DFT results

Calculations on cadmium mercury telluride (Cd5HgTe6) in C2/m, #12 (2 GPa) with PBE yield a maximum first-shell Te–neighbour separation r_max of 3.096 angstrom and a relative volume change of -6.435 %.